Calculated properties

formula; space group; system; method; result
Cs2NaGaF6; No. 225; -; r2SCAN; "lowest optical phonon at the zone centre (negative if imaginary) 83.86 cm⁻¹; mean electronic relative permittivity 2.266; long-wavelength refractive index (mean over directions) 1.505; birefringence (extraordinary less ordinary index) 0.000"
Si4GeSn3; No. 160; -2% biaxial strain in the (0001) plane; HSE06; computed band gap 0.00 eV
Ca2Mn2Rh2As3P; No. 5; -; PET-OMat-S (machine-learned potential); bulk modulus 76 GPa
Ca2Fe2Ge2C; C2/m; -; PBEsol; lowest optical phonon at the zone centre (negative if imaginary) 127.3 cm⁻¹